DFT results

Task: estimate the r²SCAN+rVV10 result for the reaction O-H* + RuCp2 → O-Ru(C5H5)* + CpH (RuCp2 = bis(cyclopentadienyl)ruthenium) on m-HfO2(-111) with surface hydroxyls present as bridging OH (2.3 nm⁻²) and terminal OH (2.3 nm⁻²) (1.31 nm² cell) (remark: the reference surface relaxed to a lower form).
Answer: d_TS(H–C) of the bond formed in the reaction 1.13 Å, d_TS(Ru–O) of the bond formed in the reaction 2.94 Å, d_TS(O–H) of the bond cleaved in the reaction 1.85 Å and lower bound on ν_imag of the transition state 89 cm-1

Q: What does transition-state theory on r²SCAN+rVV10 give for the reaction Ru(PhEt)(Et-chd) → Ru(PhEt)* + Et-chd (Ru(PhEt)(Et-chd) = (1-ethyl-1,4-cyclohexadiene)(ethylbenzene)ruthenium) on amorphous SiO2 with a surface F density of 4.1 nm⁻² (1.45 nm² cell, gas at 10 Pa) (remark: this method missed its lab check on sticking probabilities; a higher saddle may lie on the way; a lower path may exist; a structure isn't fully relaxed; an unconfirmed saddle; an upper limit; crowded by its periodic images; one patch of a glass that a learned potential made; the slab has a lower form)?
A: The activation energy for reaction out of the adsorbed state from the Arrhenius equation at 250 °C is 2.01 eV, the log10 of the prefactor of the reaction from the adsorbed state in s⁻¹ at 250 °C is 13.9 and the log10 of the rate constant from the adsorbed state in s⁻¹ at 250 °C is -5.4.

Task: estimate the r²SCAN+rVV10 result for the reaction [C6H5S]* + HfCp(NMe2)3 → NMe2* + [C6H5S]Hf(C5H5)(NMe2)2* (HfCp(NMe2)3 = (cyclopentadienyl)tris(dimethylamido)hafnium) at a full inhibitor layer of benzenethiol (bound by PhSH → C6H5S* + ½ H2; 1.9 per nm²) on clean Ru(0001) surface (1.57 nm² cell) (remark: an unconfirmed saddle).
Answer: Hf–S distance between the reacting atoms in the transition state 2.71 Å, Hf–N distance between the reacting atoms in the transition state 2.63 Å and N–Ru distance between the reacting atoms in the transition state 2.62 Å

Q: What does r²SCAN+rVV10 give for (benzene)(1,3-cyclohexadiene)ruthenium adsorbed on TiN(111), with a full layer of O in the places of the next N, and H on one O in three (0.93 nm² cell)?
A: The d_min(Ru_molecule–H_surface) is 2.71 Å and the net charge of the adsorbed molecule by Bader charge analysis is 0.04 e.

Task: estimate the r²SCAN+rVV10 result for the reaction [C6H5N]H* + Hf(NMe2)4 → [C6H5N]Hf(NMe2)3* + HNMe2 (Hf(NMe2)4 = tetrakis(dimethylamido)hafnium) at a full inhibitor layer of aniline (bound by aniline → C6H6N* + ½ H2; 3.7 per nm²), less one molecule per cell, on bare Cu(110) (1.08 nm² cell).
Answer: partial charge of the reacting H atom at the transition state from Bader analysis 0.49 e and partial charge of the reacting Hf atom at the transition state from Bader analysis 2.38 e

Q: What does optB88-vdW//r²SCAN+rVV10 give for tris(tert-butoxy)(hydroxy)silane adsorbed on a full inhibitor layer of (dimethylamino)trimethylsilane (bound by SiMe3(NMe2) → SiC5H14N* + ½ H2; 2.0 per nm²), less one molecule per cell, on bare W(110) (1.48 nm² cell) (remark: not checked against measurements)?
A: The non-dissociative adsorption energy (negative if bound) is -1.67 eV.